Computed values

crystal & space group & case & theory & remark & distance from the Mg atom to its nearest neighbour, F (charge 0) [Å] \\
\hline
α-AlF3 & R-3c, No. 167 & Mg interstitial & r2SCAN & the guest may have taken a host atom's site & 1.87 \\